We ran HSE06+D3 on LiPS2 (C2/c) and found that its formation energy from the elements is -0.77 eV per atom.
We ran r²SCAN on Cs2CN4 (#62) and found that its formation energy from the elements is -0.26 eV per atom.
We ran r2SCAN+rVV10 on NbRb3Te4 (#62) and found that its formation energy from the elements is -0.99 eV per atom.
We ran r²SCAN on LuNa3F6 (#2) and found that its formation energy from the elements is -3.51 eV per atom.
When NbTi2ScB4 (#25) is calculated with r²SCAN, the formation energy from the elements is -0.77 eV per atom.
We ran r²SCAN on Ga8Rh3Yb3 (#71) and found that its formation energy from the elements is -0.70 eV per atom.
When CaBC7 (#187) is calculated with GGA-PBEsol, the formation energy from the elements is -0.12 eV per atom.
When Li2NH (Pmmn) is calculated with r2SCAN+D3, the formation energy from the elements is -0.59 eV per atom. Measurements on Li2NH (cubic) find a formation enthalpy of -221 kJ/mol (298 K).
When YSbSe (P4/nmm) is calculated with rev-vdW-DF2, the formation energy from the elements is -1.39 eV per atom.
When L10 PdNi (#123) is calculated with r²SCAN, the formation energy from the elements is 0.04 eV per atom.
When Tl3Ca2Sr (#123) is calculated with r²SCAN, the formation energy from the elements is -0.52 eV per atom.
When perovskite KMgF3 (Pm-3m) is calculated with HSE, the formation energy from the elements is -3.42 eV per atom.
When Sn3NiBa (#107) is calculated with r²SCAN, the formation energy from the elements is -0.49 eV per atom.
When RhBaN (#123) is calculated with r2SCAN+D3, the formation energy from the elements is -0.62 eV per atom.
We ran r²SCAN on V2BC (Cmcm) and found that its formation energy from the elements is -0.72 eV per atom.
When OsScP (#189) is calculated with r²SCAN, the formation energy from the elements is -1.09 eV per atom.